Simulation summary

Q: What does rev-vdW-DF2 give for O/NiAl(110) (Al–Ni-terminated surface) (7 O* per cell, areal density 10.0 nm⁻², weakest-binding O at its minimum-energy site, other O* staying adsorbed)?
A: The vibrational wavenumber of O in the frozen host (lowest of its three modes) is 315 cm⁻¹, the O vibrational frequency (second highest of three modes, frozen lattice) is 512 cm⁻¹ and the highest of the three O normal-mode frequencies in a rigid host is 644 cm⁻¹.

Q: What does rev-vdW-DF2 give for the oxygen atom adsorbed on the (111) surface of copper (8 O* per cell, areal density 15.8 nm⁻², weakest-binding O at its minimum-energy site, other O* staying adsorbed) (remark: magnetic, but relaxed without spin; metastable, as a structure with a displaced host atom lies over 1 eV lower)?
A: The vibrational wavenumber of O in the frozen host (lowest of its three modes) is 409 cm⁻¹, the O vibrational frequency (second highest of three modes, frozen lattice) is 414 cm⁻¹ and the highest of the three O normal-mode frequencies in a rigid host is 421 cm⁻¹.

Task: estimate the rev-vdW-DF2 result for subsurface oxygen occupying an interstitial position in Si-terminated TaSi2(10-12) (most stable subsurface site at depths of 2.15 to 4.3 Å, 1.0 O per nm²).
Answer: vibrational wavenumber of O in the frozen host (lowest of its three modes) 268 cm⁻¹, O vibrational frequency (second highest of three modes, frozen lattice) 498 cm⁻¹ and highest of the three O normal-mode frequencies in a rigid host 683 cm⁻¹

Q: What does r²SCAN give for one oxygen atom introduced into the amorphous MoN structure (in one cell, at the most stable site, with nearby atoms Mo 2.10, Mo 2.12, Mo 2.21, Mo 2.25, Mo 2.37 Å away) (remark: a most stable site has a host atom moved to another place, and a lower one may have been missed; a learned potential made the glass)?
A: The vibrational frequency ν_min of O (lowest of 3 modes, fixed host) is 388 cm⁻¹, the second-highest of the three vibrational frequencies of O in the frozen host is 458 cm⁻¹ and the highest of the three normal-mode frequencies of oxygen in a rigid host is 520 cm⁻¹.

Task: estimate the rev-vdW-DF2 result for the transition state for diffusion of O into the Al-terminated γ-TiAl(110) surface (indices of the four-atom cell, 1.5 O atoms/nm², between its most stable site up to 2.15 Å deep and that 2.15 to 5 Å deep).
Answer: ν⊥(O) (lower of two modes perpendicular to the path, fixed host) 402 cm⁻¹ and ν⊥(O) (higher of two modes perpendicular to the path, fixed host) 418 cm⁻¹

Q: What does rev-vdW-DF2 give for subsurface oxygen occupying an interstitial position in Si-terminated CoSi2(111) (most stable subsurface site at depths of 2.58 to 5.16 Å, 2.0 O per nm²)?
A: The vibrational wavenumber of O in the frozen host (lowest of its three modes) is 231 cm⁻¹, the O vibrational frequency (second highest of three modes, frozen lattice) is 655 cm⁻¹ and the highest of the three O normal-mode frequencies in a rigid host is 710 cm⁻¹.

Task: estimate the rev-vdW-DF2 result for the O in-diffusion saddle point for the mixed Al–Co termination of CoAl(110) (θ_O = 1.5 atoms/nm², between the lowest energy minima in the depth ranges 0–2.15 Å and 2.15–4.3 Å).
Answer: ν⊥(O) (lower of two modes perpendicular to the path, fixed host) 242 cm⁻¹ and ν⊥(O) (higher of two modes perpendicular to the path, fixed host) 746 cm⁻¹

Task: estimate the r²SCAN result for one oxygen atom introduced into the amorphous Ta4N5 structure (one supercell, highest-energy transition state of the easiest percolating path, with Ta atoms at 1.96, 1.96 and 2.07 Å) (remark: a learned potential made the glass; no mode is imaginary here, as the unstable one also moves the host).
Answer: vibrational frequency ν_min of O (lowest of 3 modes, fixed host) 282 cm⁻¹, second-highest of the three vibrational frequencies of O in the frozen host 678 cm⁻¹ and highest of the three normal-mode frequencies of oxygen in a rigid host 728 cm⁻¹